Calculations on Sc2Cu6Ge (C2/m) with AM05 yield a density of electronic states g(E) within roughly 0.2 eV on either side of the Fermi level of 0.529 states/eV per atom.

With r²SCAN, we obtain for Hf2W3Ni (C2) (at 8 GPa) a density of electronic states g(E) within roughly 0.2 eV on either side of the Fermi level of 0.766 states/eV per atom.

Calculations on CuCo3Au3In3 (No. 156) with LDA yield a density of electronic states g(E) within roughly 0.2 eV on either side of the Fermi level of 0.919 states/eV per atom, a spin polarization near E_F of -44.53 % and a largest atomic spin magnetic moment of 1.227 μB.

With PBEsol, we obtain for Ru4Rh3Co (No. 6) ((001) in-plane biaxial strain of +1.6%) a density of electronic states g(E) within roughly 0.2 eV on either side of the Fermi level of 1.133 states/eV per atom, a spin polarization near E_F of 5.97 %, a largest atomic spin magnetic moment of 1.433 μB, an energy difference ΔE with respect to the unstrained lattice of 11.96 meV atom⁻¹ and an average in-plane stress (σ_xx + σ_yy)/2 (tensile > 0) of 9.007 GPa.